Simulation summary

Formula & Symmetry & System & Theory & Remark & Result \\
\hline
clean monoclinic HfO2(-111) surface & - & band of the skeletal bend at N bonded to two C, Hf and Si (mixed with the skeletal bend at Si bonded to two C, N and O; one mode per cell) at the reacting site after the step SiMe2(NMe2)2 → SiMe2(NMe2)* + NMe2*, 1.3 nm² supercell & rev-vdW-DF2 & such values missed their lab check in r2SCAN+rVV10; the product may have lower forms & harmonic wavenumber 406 cm-1 \\
amorphous In-Ga oxide (In:Ga = 1:2) & - & In atom (bonded to 6 O; to 7 O without the defect; 2.28 Å from the defect) at an O vacancy (charge +2; the missing O was bonded to 3 In and 1 Ga; nearest metals Ga at 2.3 Å, In at 2.3 Å, In at 2.4 Å, In at 2.7 Å and Ga at 2.9 Å) & r2SCAN & not checked against measurements; a learned potential made the glass; without the cell's charged background, about 0.2 eV higher per unit of positive charge; with the core hole its sign may differ & initial-state In 1s binding-energy shift (relative to its element's mean in the defect-free film) 0.03 eV; initial-state In 1s binding-energy shift (relative to the same atom without the defect) 0.05 eV \\
a-In-Zn-O (cation ratio In:Zn = 1:2) & - & O atom (bonded to 1 In and 3 Zn; 2.76 Å from the defect) at interstitial H (charge -1; as H on metal; nearest metals Zn at 1.7 Å, Zn at 1.7 Å, Zn at 2.6 Å, Zn at 2.7 Å and Zn at 2.9 Å) & HSE06 on r2SCAN geometries & such values missed their lab check; a learned potential made the glass; usually not the lowest form at this charge; includes a lasting rearrangement of the glass & quadrupole coupling C_Q of ¹⁷O -3.26 MHz \\
InMe3 adsorbed on GaAs(110), with one OH on each top Ga and one H on each top As & - & intact molecule, surface coverage 0.74 nm^-2 & ωB97M-V//r2SCAN+rVV10 & not checked against measurements; the surface is metastable, as it has a lower form; at best metastable, as a reacted form is lower in r2SCAN+rVV10 & adsorption energy (negative if bound) -1.10 eV \\
InAlP2 (P-4m2) with Te on 1.56% of the P sites (3.4×10²⁰ cm⁻³) & - & ordered alloy, periodic array of neutral dopants, at the undoped r2SCAN lattice, no spin-orbit coupling & TASK on r2SCAN geometries & not checked against measurements & shift of the valence band edge on doping (aligned at the host's cores) -0.019 eV; spectral weight kept by the valence band edge 99 %; share of the valence band edge on Te 1.2 %; shift of the conduction band edge on doping (aligned at the host's cores) -0.054 eV; spectral weight kept by the conduction band edge 96 %; share of the conduction band edge on Te 1.2 % \\
ligand-exchange pathway from AlH(C2H5)(CH3) + Zn(C2H5)2 to AlH(C2H5)2 + Zn(C2H5)(CH3) in the gas phase & - & - & collision-limit rate theory on ωB97M-V//ωB97X-D3(BJ) & not checked against measurements; no saddle was found, and the real rate may be far lower & log10 of an upper bound on the reaction probability per collision (100 °C, high-pressure limit) -0.3; log10 of an upper bound on the reaction probability per collision (200 °C, high-pressure limit) -0.3; log10 of an upper bound on the reaction probability per collision (300 °C, high-pressure limit) -0.3; log10 of an upper bound on the reaction probability per collision (400 °C, high-pressure limit) -0.3 \\
zinc blende gallium(III) antimonide & F-43m & Mn(Ga) defect, q = -1, 5 unpaired spins, without phonon-carrier scattering & PBEsol (partly with r2SCAN force constants) + T-matrix and Boltzmann transport & the same calculation in r2SCAN missed its lab check on dopants that give free carriers; the defect's scattering is probably a little low; leaves out scattering by the defect's spin or reorientation; the host's gap nearly or wholly closes in this functional & lattice thermal conductivity at 300 K (1e17 defects/cm³) 29.9 W/(m K); lattice thermal conductivity at 300 K (1e18 defects/cm³) 29.5 W/(m K); lattice thermal conductivity at 300 K (1e19 defects/cm³) 26.6 W/(m K); lattice thermal conductivity at 300 K (1e20 defects/cm³) 17.2 W/(m K); lattice thermal conductivity at 300 K (1e21 defects/cm³) 7.95 W/(m K) \\
Ru at the Σ9 symmetric tilt GB in fcc Rh with boundary plane (221) and tilt axis [1-10] & - & solute coverage 1.15 atoms/nm² & r2SCAN & this method missed its lab check & segregation energy from its most stable site in bulk Rh (negative if bound) (most stable site) -0.05 eV \\
Ga substituting for Si near the Si3N4/GaN interfaces on both polar faces & - & a-Si3N4/GaN(0001) Ga-face, interface 1, 4.0 Å into the a-Si3N4, site bonded to 4 N & HSE06 & one site in one model; its rebonding leaves an atom further out short of a bond; involves a charge at which the stack's own anions bond to each other; this method missed its lab check & effective correlation energy U (charge 0) -0.40 eV \\
pristine W(110) & - & band of the Mo-Cl stretch of Cl bonded to Mo and W (one mode per cell) at the reacting site after the step MoCl4* → MoCl3* + Cl* (earlier: MoCl5 dissociates at its bond to Cl), 1.1 nm² supercell & r2SCAN+rVV10 & not checked against measurements; the product may have lower forms & infrared intensity (per cell, field normal to the surface) 2.5 km/mol \\
2×1-reconstructed Si0.5Ge0.5(100) with one H on each dimer atom, modified by adding O at 1.6 per nm² & - & recoil ejection of SiHO from the surface, whole-group outward normal kick of SiHO (shared ligands counted), surface bonds 2 Si-Ge + 1 O-Si, Si depth 1.36 Å below the highest atom, 1.22 nm² cell at 0 K & r2SCAN & - & mean length of its Si-Ge bonds to the surface (before the kick) 2.41 Å; length of its O-Si bond to the surface (before the kick) 1.64 Å; Si-H bond length within the group (before the kick) 1.49 Å; Si-O bond length within the group (before the kick) 1.64 Å; total Bader charge of the group (before the kick) -0.55 e \\
ordered AlSb0.5As0.5 & P-4m2 & Mo(Al) defect, ordered alloy & DD-RSH-CAM & spin-orbit coupling matters here, and is left out; less sure for a partly filled d or f shell & transition level above valence band (+1/0) 0.47 eV; transition level below conduction band (+1/0) 0.95 eV \\
amorphous Si2N2O with 1.7 NH2, 3.4 OH and 3.4 NH per nm² & - & etch step (*NH)2(*O)Si(OH) + HF(g) + H2O(g) → (*NH)(*O)SiF(OH) + *NH2 + H2O(g) (HF breaking the Si-N back bond, with H2O as the proton's relay), at the Si that starts bonded to O at 1.62, O at 1.66, N at 1.70 and N at 1.73 Å, whose 1.73 Å bond breaks, 1.18 nm² cell & RPBE//r2SCAN+rVV10 & r2SCAN+rVV10 missed its lab check on barriers; a higher saddle may lie on the way; its edge-sharing tetrahedra may be unusually reactive; one patch of a glass that a learned potential made; one site of one small amorphous model; the surface is metastable, as it has a lower form & activation barrier (from the adsorbed state) 1.62 eV \\
α-cristobalite SiO2(101) with 4.9 NH2 per nm² & - & etch step (*O)SiF3 + HF(g) + HF(g) → *OH + HF(g) + SiF4(g) (HF breaking the last Si-O back bond, with a second HF as the proton's relay; once the site has reacted with 2 HF), 1.63 nm² supercell & r2SCAN+rVV10 & this method missed its lab check on barriers; a higher saddle may lie on the way; a lower path may exist; a proton is already shared or passed in the adsorbed state; other bonds change too; the surface is metastable, as it has a lower form & activation barrier (from the adsorbed state) 1.82 eV \\
clean m-ZrO2(-111) & - & C atom (bonded to 3 H and N; one of 4 alike) of intact adsorbed Zr(NEtMe)4, θ = 0.75 nm⁻² & r2SCAN+rVV10 & - & shortest bond length C-H 1.09 Å; longest bond length C-H 1.11 Å; bond length C-N 1.44 Å; height above the adsorbate-free surface's top heavy atom 2.1 Å \\
polar Pca2₁ phase of ZrO2 with 6.25 cat.% La and compensating vacancies on 1.56% of O sites & - & (111) film, -2% biaxial strain, Zr30La2O63 SQS cell, homogeneous polarization switching with polar and spacer layers interchanged & HSE06 on r2SCAN+rVV10 geometries & not checked against measurements & switching barrier 37.8 meV per formula unit \\
In2O3 (Ia-3) with As on 3.12% of the In sites (9.5×10²⁰ cm⁻³) & - & periodic array of neutral dopants, site beside 6 O, at the undoped r2SCAN lattice, site symmetry 1, no spin-orbit coupling & LAK on r2SCAN geometries & not checked against measurements; another form is close in energy, and other methods may prefer it & computed mean energy of the lowest impurity band in the gap (above the valence band edge) 0.07 eV; computed bottom of the lowest impurity band in the gap (above the valence band edge) 0.06 eV; computed top of the lowest impurity band in the gap (above the valence band edge) 0.090 eV; filling of the lowest impurity band in the gap 100 %; share on As of the lowest impurity band in the gap 0.0 %; share on As's neighbors of the lowest impurity band in the gap 29 % \\
CHCCHC on the mixed aluminum/ruthenium-terminated RuAl (110) surface & - & - & r2SCAN+rVV10//rev-vdW-DF2 & the same calculation in rev-vdW-DF2 missed its lab check; the slab's lower magnetic state isn't used & formation energy (against CH4(g) and H2(g)) 4.98 eV \\
InSb (F-43m) with Ge on 3.12% of the Sb sites (4.5×10²⁰ cm⁻³) & - & periodic array of neutral dopants, at the undoped r2SCAN+rVV10 lattice, no spin-orbit coupling & r2SCAN & not checked against measurements & band velocity relative to the undoped band's (corrected for the array's band folding, at the Fermi surface) 1; spectral weight kept by the unfolded band (at the Fermi surface) 98 %; share of the band on Ge (at the Fermi surface) 2.8 %; share of the band on the replaced atom before doping (at the Fermi surface) 2.5 % \\
O dangling bond (backed by one Al and one H) near the interface of amorphous Al2O3 on monolayer WSe2 & - & 0.9 Å into the amorphous Al2O3 from interface 2, total charge 0, reaction: O-H + H′2 → O-H′ + HH′ & r2SCAN+rVV10 + transition-state theory with a kT/h prefactor & one path at one site in one model; an end point may not be fully relaxed; not checked against measurements & log10 of the zero-point-corrected forward rate per second (at 125 °C) -5.7; log10 of the zero-point-corrected forward rate per second (at 400 °C) 2.1; log10 of the zero-point-corrected reverse rate per second (at 125 °C) -5.7; log10 of the zero-point-corrected reverse rate per second (at 400 °C) 2.1 \\
heavily carbon-doped InAlP2 (P-4m2) with 12.5% aluminum-site substitution (1.4×10²¹ cm⁻³) & - & chemically ordered alloy, neutral supercell dopants, host r2SCAN lattice constants, m site symmetry, SOC neglected & TASK on r2SCAN geometries & not checked against measurements; another form is close in energy, and other methods may prefer it & magnetic moment per dopant 1 μB; magnetic moment on C 0.38 μB; magnetic moment on C's neighbors 0.01 μB \\
In-Ga-Zn oxide (amorphous, 2:3:1 metal atomic ratio) & - & O atom (bonded to 2 In, 1 Ga and 1 Zn; to 1 In, 2 Ga and 1 Zn without the defect; 1.94 Å from the defect) at an O vacancy (charge +2; the missing O was bonded to 2 In and 1 Ga; nearest metals In at 1.7 Å, Ga at 2.1 Å, In at 2.5 Å, Ga at 2.8 Å and Zn at 3.0 Å) & LAK on r2SCAN geometries & such values missed their lab check; a learned potential made the glass; includes a lasting rearrangement of the glass & quadrupole coupling C_Q of ¹⁷O 3.75 MHz \\
amorphous HfO2 on amorphous InGaZnO4 & - & model's only O atom bonded to two Hf and two Zn in the amorphous HfO2 in a stack & PBEsol on HSE06 geometries & atoms' shifts narrowly missed their lab check; one small model of the interface & initial-state O 1s binding-energy shift (relative to the mean line inside the amorphous HfO2) 0.52 eV \\
a parallel bilayer of GaS in AbbA BccB stacking & - & at -2% biaxial strain, sites lettered from the bottom, anions in capitals & rev-vdW-DF2 with spin-orbit coupling & not checked against measurements & computed band gap 2.25 eV \\
Ir (iridium) & Fm-3m & niobium replacing iridium at the 60-degree (1/2)⟨110⟩ dislocation, b = 1/2⟨110⟩, line direction ⟨110⟩, slip plane (111), defect spacing of 8.1 Å along the line & PBEsol & - & Löwdin charge of Nb (at the core) 0.15 e; distance of its best site from the core's centre 2.1 Å; excess Voronoi volume of its best site in the clean core 4.3 % \\
a-Ga-Zn-O (cation ratio Ga:Zn = 1:1) & - & Ga atom (bonded to 4 O; 3.99 Å from the defect) at interstitial H (charge +1; as a hydroxyl; nearest metals Ga at 2.4 Å, Zn at 2.6 Å, Zn at 2.6 Å, Ga at 2.6 Å and Zn at 2.7 Å) & LAK on r2SCAN geometries & such values missed their lab check; a learned potential made the glass & quadrupole coupling C_Q of ⁷¹Ga 22.6 MHz \\
reaction MoH2(EtCp)2* → MoH2(cyclo[C(CH2CH2)CHCHCHCH])(EtCp)* + H* on Mo(110) precovered with 9.1 H per nm² & - & 1.75 nm² surface supercell & rev-vdW-DF2 & - & C-H distance in the transition state (breaking bond) 1.55 Å; magnitude of the transition state's imaginary frequency (rigid slab) 1015 cm-1; net Bader charge on the adsorbate in the transition state -1.64 e; zero-point correction to the forward barrier -0.15 eV \\
In-Ga-Zn oxide (amorphous, 2:1:3 metal atomic ratio) & - & O atom (neighbours Ga at 1.91 Å (which has 4 O), Zn at 2.10 Å (4 O), Zn at 2.17 Å (4 O), In at 2.26 Å (5 O); 2.95 Å from the defect) at interstitial H (charge -1; as H on metal; nearest metals Zn at 1.7 Å, Zn at 1.8 Å, Zn at 1.9 Å, Ga at 3.5 Å and In at 3.5 Å) & LAK ΔSCF on r2SCAN geometries & not checked against measurements; a learned potential made the glass; usually not the lowest form at this charge; includes a lasting rearrangement of the glass; without the cell's charged background, about 0.2 eV higher per unit of positive charge & core-level O 1s binding-energy shift (relative to its element's mean in the defect-free film) 0.46 eV \\
the reaction Hf(MeCp)2* → Hf(cyclo[C(CH2)CHCHCHCH])(MeCp)* + H* on Si-terminated HfSi(210) (axes b < c < a) & - & - & r2SCAN+rVV10//rev-vdW-DF2 & the same calculation in rev-vdW-DF2 missed its lab check; the barrier may be too low, as DFT didn't follow the whole path & activation barrier from the adsorbed reactant 1.02 eV \\
a-Al2O3 on a-InGa3Zn2O8 & - & O atom (bonded to 1 Al at 1.74 Å, 1 Zn at 1.97 Å and 1 In at 2.18 Å; 3.1 Å from the defect's centre; 2.0 Å into the amorphous InGa3Zn2O8 from the interface) at an O vacancy with added S (charge 0; 0.6 Å into the amorphous Al2O3 from the interface) in a stack & HSE06 & one small model of the interface; includes a wider rearrangement of the stack & intrinsic-atomic-orbital (IAO) charge of O (ground state) -1.01 e \\
Al2O3/Al0.25Ga0.75N(0001) interface & - & Al atom (bonded to 1 O at 1.76 Å, 2 N at 1.85 to 1.87 Å and 1 F at 1.91 Å; bonded to the added F; 0.8 Å into the Al0.25Ga0.75N from the interface at the Ga face (0001) of Al0.25Ga0.75N) at an N vacancy with added F (charge +2; 1.4 Å into the Al0.25Ga0.75N from the interface at the Ga face (0001) of Al0.25Ga0.75N) in a stack & HSE06 & one small model of the interface; the glass has partly ordered & intrinsic-atomic-orbital (IAO) charge of Al (ground state) 1.23 e \\
gaseous MoBr(CO)4 & - & name: bromotetracarbonylmolybdenum & binary-encounter-Bethe (BEB) theory on G0W0 levels//ωB97X-D3(BJ) & not checked against measurements & total electron-impact ionization cross section at 10 eV 0.549 Å²; total electron-impact ionization cross section at 12 eV 1.82 Å²; total electron-impact ionization cross section at 15 eV 3.98 Å²; total electron-impact ionization cross section at 20 eV 8.12 Å²; total electron-impact ionization cross section at 30 eV 14.7 Å²; total electron-impact ionization cross section at 50 eV 20.2 Å² \\